Simulation summary

r²SCAN run on IrPt7 (space group Fm-3m) finished: cell parameter a = 7.856 Å
r²SCAN run on Ir5ZnAl4 (space group P4/mmm), Ge_Al center (8-fold site), 1 of 16 replaced finished: cell parameter a = 2.996 Å, cell parameter along the c axis = 14.99 Å, mean dopant-site bond length (CN = 8) = 2.580 Å, change in cell volume per atom = 0.341 %